When a 2D sheet of Mo1 Re1 S4 (+0.8% equibiaxial in-plane strain) is calculated with DFT (PBE), the work function is 4.48 eV.
When monoclinic Ge5 P8 Si1 in Pm, monoclinic (under 4 GPa pressure) is calculated with r2SCAN meta-GGA, the longest distance from Si to its first shell of neighbours is 2.264 Å and the change in volume is -5.847 %.